First-principles data

formula, space group, case, theory, remark, result, experimental value
Bi7O5F11, C2, -, r2SCAN meta-GGA, -, magnetization M 0.0 Bohr magnetons per atom, -
LaScSi3, Cmcm, -, r²SCAN+rVV10, -, G-modulus 56 GPa; tensile modulus 141 GPa, -
tetragonal Zr4NbC5, I4/mmm, -, r2SCAN meta-GGA, -, formation energy per atom -0.9 eV/atom, -
MgCu2-type SrAl2, -, -, r2SCAN meta-GGA, -, mean atomic volume 23 Å3/atom, -
orthorhombic Nb3C(120) surface, Pmmn, -, r2SCAN meta-GGA, -, WF 4.1 eV, -
wurtz-stannite AgCd2GaS4(110) surface, -, -, r2SCAN meta-GGA, -, r²SCAN adsorption energy E_ads of molecularly adsorbed CH4 -0.14 eV, -
tetragonal TlBaAg2Te4, I4mm, -, r²SCAN+rVV10, -, magnetization M 0.0 Bohr magnetons per atom, -
CaIrSn, Pnma, -, r2SCAN meta-GGA, -, formation energy per atom -0.6 eV/atom, -
tetragonal Sb3O2S3, I4/mmm, -, r²SCAN+rVV10, -, calculated density 5.41 g/cm3; formation energy ΔE_cp relative to the most competing phases 110 meV/atom; atomisation energy per atom 3.59 eV/atom, -
tetragonal Al2SeO6, P4_2/mnm, -, HSEsol, -, mean atomic volume 9 Å3/atom, -
tetragonal Cu16Zn7FeSn8S32, I-4, -, r2SCAN meta-GGA, -, formation energy per atom -0.6 eV/atom, -
tetragonal MnNi2, P4/mmm, -, r2SCAN meta-GGA, -, G-modulus 97 GPa; tensile modulus 246 GPa, -
tetragonal MgHgZn2S4, I-42m, -, DD-RSH-CAM with spin-orbit coupling, -, "calculated bandgap difference (lowest direct − fundamental, DD-RSH-CAM) 0.00 eV", -
orthorhombic Y2Au, Pnma, -, r2SCAN meta-GGA, -, formation energy per atom -0.7 eV/atom, -
Aurivillius-phase SrBi2Ta2O9, Cmc21, -, r2SCAN meta-GGA, -, incompressibility 87 GPa, -
orthorhombic Mg3RhSn(112) surface, Cmcm, -, r2SCAN meta-GGA, -, specific surface energy 1.0 J m-2, -
orthorhombic HfTi2N(041) surface, Cmmm, -, r2SCAN meta-GGA, -, WF 2.8 eV, -
triclinic Ni7MoO16, P-1, -, r²SCAN+U+rVV10, -, G-modulus 47 GPa; tensile modulus 118 GPa, -
monoclinic HfTaSe4(001) surface, Pm, slab: large, r2SCAN meta-GGA, -, E_ad of Cl using r²SCAN 0.50 eV, -
Rb2HgSnTe4, I-42m, (211) surface, r2SCAN meta-GGA, -, specific surface energy 0.2 J m-2, -
triclinic Hf15TaO32, P1, -, r2SCAN meta-GGA, the magnetic order is undecided, magnetization M 0.0 Bohr magnetons per atom, -
natisite-type Li2VSiO5, -, "neutral vacancy on the O sublattice, O-rich conditions", r²SCAN+U, -, defect formation enthalpy ΔH_f 4.8 eV, -
α-Hg, R-3m, (20-25) surface, r²SCAN+rVV10, -, WF 4.4 eV, "Hg (solid, R-3m): work function 4.43 eV (polycrystal, 173 K)"
GaN, -, interstitial Ga, the study of a defect in DD-RSH-CAM (with r²SCAN's lattice and size correction), -, depth of the deepest CTL from the closest band edge (DD-RSH-CAM functional) 1.10 eV, -